DFT results

Compound & Space group & System & Functional & Remark & Result & observed \\
\hline
Pd2NiPt3Si4 & Amm2 & - & r²SCAN & - & volume 13.8 Å³ per atom & - \\
CsZnBr3 & C2/m & (110) surface, 7.7 Å film & r²SCAN & - & surface energy 0.11 J/m² & - \\
Ba₂TiRuO₆ & #123 & - & r²SCAN & - & density of states within about 0.4 eV of the Fermi level 0.173 states/eV per atom; spin polarisation near the Fermi level -50.74 %; largest spin moment on one atom 1.116 μB & - \\
Al₆P₂As₃Sb & #156 & neutral Al vacancy defect (v_Al) (site 5 of 6), supercell of 48 atoms & RS-DDH & doubtful: the moment doesn't fit the electron count, so bands are partly filled on this k-mesh & calculated widest gap near the Fermi level 0.617 eV; calculated gap between filled and empty levels 0.000 eV; net spin moment of the cell 2 μB; largest spin moment on one atom 0.295 μB & - \\
Pd₈Si₂S (110) surface & #12 & 11.5 Å thick film & HSE06 & - & work function 4.56 eV & - \\
YNi₆Ge₆ (101̄1) surface & #191 & 11.5 Å thick film & GGA-PBEsol & - & density of states within about 0.2 eV of the Fermi level 0.669 states/eV per atom & - \\
Ag₂HgSiSSe₃ & #8 & S-site Br (Br_S), 1-in-4 replacement & r²SCAN & - & lattice constant a 8.533 Å; lattice constant b 8.386 Å; lattice constant c 7.164 Å; mean distance from the doped site to its nearest neighbour 2.305 Å; change in volume per atom 3.724 % & - \\
Cd3HgS4 & Pm-3m & - & WC & doubtful: the cell and its end members may not have kept one structure & energy of mixing from CdS and HgS in the Fm-3m structure 3.669 meV/atom & - \\
HfCoSi & #62 & - & GGA-PBEsol & - & volume 14.0 Å³ per atom & - \\
Pb₆SSeTe₄ & #1 & Pb-site Sn (Sn_Pb) (next to 2 S and 4 Te), 1-in-18 replacement & BLYP & doubtful: it includes the strain energy of another functional's geometry & substitution energy 0.43 eV & - \\
Ca₃LaAl₈ & #160 & - & GGA-PBEsol & - & elastic constant C33 120.8 GPa; elastic constant C44 43.83 GPa; Poisson's ratio (Hill average) 0.219 & - \\
calcium ruthenium trioxide & - & slab cut parallel to the (001) plane, approximately 8 Å thick, with S on the outermost O sites & r²SCAN & doubtful & work function 4.61 eV & - \\
BaMgGa₄ & #191 & - & MACE-MPA-0 (machine-learned potential) & - & volume 23.3 Å³ per atom & - \\
ordered Mg₀.₈₇₅Zn₀.₁₂₅O & #8 & neutral O vacancy defect (v_O) (site 7 of 8), 32-atom host supercell, chemical potentials taken from the elemental phases & BEEF-vdW & - & formation energy 6.40 eV & - \\
Hf₃TaRu₂ & #123 & neutral Ta vacancy defect (v_Ta), supercell of 24 atoms & vdW-DF2 & - & density of states within about 0.4 eV of the Fermi level 0.644 states/eV per atom & - \\
Pd₇InGe₂ & #69 & Ge-site As (As_Ge), 1-in-6 replacement & r2SCAN+SOC & - & density of states within about 0.4 eV of the Fermi level 0.318 states/eV per atom & - \\
Zr₆PdSe₂ (101̄0) surface & #189 & 6.4 Å thick film & HISS & doubtful: it includes the strain energy of another functional's geometry & surface energy 1.45 J/m² & - \\
α-rhombohedral elemental boron (101̄1) surface & - & 12.0 Å thick film & r2SCAN+D3(BJ) & - & work function 4.71 eV & B (amorphous): work function = 4.45 eV \\
BaLa₂O₂ (101) surface & #139 & 12.2 Å thick film & GGA-PBEsol & - & calculated band gap 0.00 eV & - \\
NaAgTeI₆ & #146 & - & PBEsol+D3 & doubtful & mean electron effective mass 1.12 electron masses & - \\
TiFePt₂ & #139 & - & r²SCAN & - & calculated band gap 0.00 eV & - \\
YScIr (001) surface & #62 & 17.1 Å thick film & r²SCAN & - & calculated band gap 0.00 eV & - \\
silver gallium ditelluride & #160 & Te-site S (S_Te) (next to 1 Ag and 3 Ga), 1-in-14 replacement & r²SCAN & - & substitution energy 0.07 eV & - \\
MgCd2S3 & Cm & neutral Mg vacancy (site 2 of 2), 36-atom cell, from the pure elements & GGA-PBEsol & doubtful & formation energy 5.85 eV & - \\
Mg₂Zr₅ScRu₄ & #139 & - & PET-MAD-S 1.6 (machine-learned potential) & - & volume 19.0 Å³ per atom & - \\
TaCoCuAl & P4mm & - & r²SCAN & - & lattice constant a 2.816 Å; lattice constant c 6.620 Å; density 10.45 g/cm³; mean distance to the nearest neighbour 2.508 Å; shortest distance between two atoms 2.431 Å & - \\
Al₂BP₂As & #156 & - & PET-MAD-S 1.6 (machine-learned potential) & - & lowest optical phonon at the zone centre (negative if imaginary) 101.6 cm⁻¹ & - \\
Cr4AlTe8 & F-43m & - & PBEsol+DMFT & - & largest lasting moment of a d shell in the paramagnet 3.369 μB; largest instantaneous moment of a d shell 3.583 μB & - \\
SrCuGa₂Al & #119 & Ga-site Ge (Ge_Ga), 1-in-10 replacement & HSE06 & - & density of states within about 0.4 eV of the Fermi level 0.279 states/eV per atom & - \\
In3GaN4 & R-3m & (11-20) surface, 6.4 Å film & HSE12s & doubtful & work function 5.00 eV & - \\
chalcopyrite CuBS₂ & - & Cu-site Mo (Mo_Cu), 1-in-10 replacement & r²SCAN & - & lattice constant a 5.001 Å; lattice constant c 9.075 Å; change in volume per atom 0.899 % & - \\
Lu5Sn3 & P63/mcm & - & GGA-PBEsol & - & density of states within about 0.4 eV of the Fermi level 0.553 states/eV per atom & - \\